Calculated properties

When the second transition state in the aqueous cleavage of the B-N bond of B(NH2)2-NHB(NH2)2 (a cluster model of boron nitride) by F⁻ (3 further explicit waters, etchant at 1 mol/L, associative path; at this point: H transfer) is calculated with ωB97M-V/SMD//B3LYP-D4, the Wiberg bond index of the B–N bond to the leaving group is 0.70, the IAO atomic charge at the B centre is 0.82 e and the IAO partial charge of the leaving nitrogen atom is -0.80 e.